{"compound": "KCrBr3", "space_group": "Cc", "method": "r2SCAN+U+rVV10", "energy of formation [eV/atom]": -1.36}
{"compound": "LaFeNiGe2", "space_group": "I-4m2", "method": "r2SCAN meta-GGA", "largest atomic moment [μB]": 2.68, "magnetisation [T]": 0.00, "size of the spin polarisation at Fermi level [%]": 0.0, "lead of parallel spins over the best other order [meV per magnetic atom]": -30}